{"formula": "ordered Nb0.75Ta0.25Co", "sg": "P4/mmm", "xc": "MS-PBEl", "net spin moment [μB per atom]": 0.92}
{"formula": "Ti3FeCu", "sg": "Fmmm", "xc": "DFT-r2SCAN", "formation energy per atom [eV/atom]": 0.00}
{"formula": "CeZnIn", "sg": "P6_3/mmc", "case": "under biaxial strain of +2.25% in the (11-20) plane, other dimensions fixed", "xc": "DFT-PBEsol", "net spin moment [μB per atom]": 0.30}
{"formula": "Y2ScAlO6", "sg": "R-3", "case": "+1.6% uniaxial strain along [0001]", "xc": "DFT-PBEsol", "static dielectric constant ε0": 24.0}
{"formula": "Pt2Ga5", "sg": "R-3m", "xc": "DFT-PBEsol", "V/N [Å^3/atom]": 17.6}
{"formula": "YScGaN3", "sg": "Imm2", "case": "under 10 GPa", "xc": "DFT (LDA)", "average electron effective mass [m₀]": 0.33}
{"formula": "LiAsO2", "sg": "P21/m", "xc": "PBEsol+D3(BJ)", "remark": "doubtful: it relaxed to a cell whose proportions differ from the given one's by over 8%", "formation energy per atom [eV/atom]": -1.52}
{"formula": "Al4ZrTiO10", "sg": "Amm2", "xc": "rigid-ion Morse (force field)", "polycrystalline shear modulus in the Voigt-Reuss-Hill approximation [GPa]": 80.25, "VRH Young's modulus [GPa]": 212.5, "Poisson's ratio νH in the Hill approximation": 0.324, "polycrystalline P-wave velocity [km/s]": 8.830, "polycrystalline shear wave velocity [km/s]": 4.506, "θD from elastic constants [K]": 682.4}